{"compound": "In2PdSr(130)", "space_group": "Cmcm", "method": "r2SCAN meta-GGA", "work function [eV]": 3.53}
{"compound": "CsGe4BSe10", "space_group": "I-4", "method": "the study of doping limits (r2SCAN+rVV10, against HSE06's band edges)", "Fermi-level limit for hole doping, measured upward from the top of the valence band [eV]": 1.44, "n-type pinning energy below the CBM [eV]": 1.06, "minimum of the electron and hole doping limits [eV]": 1.06}
{"compound": "Th5La5Sr2O18I3", "space_group": "Cmcm", "method": "r2SCAN meta-GGA", "computed E_gap [eV]": 3.29}
{"compound": "Pt2Ge", "space_group": "I4/mmm", "method": "r2SCAN meta-GGA", "formation enthalpy [eV atom⁻¹]": -0.35}
{"compound": "Ru14B9", "space_group": "P-6", "method": "r2SCAN meta-GGA", "shear modulus μ [GPa]": 166, "modulus of elasticity [GPa]": 425}
{"compound": "Fe4O5", "space_group": "Cmcm", "method": "r2SCAN+U", "ρ [g/cm³]": 5.57, "decomposition energy ΔEd (compound minus competing phases) [meV/atom]": 61}
{"compound": "ScGe2", "space_group": "Cmcm", "method": "DFT (PBEsol)", "formation enthalpy [eV atom⁻¹]": -0.66}
{"compound": "MnCo4Mg2YCa6Li2Si8O32", "space_group": "P1", "method": "r2SCAN meta-GGA", "mean atomic volume [Å3/atom]": 11.9}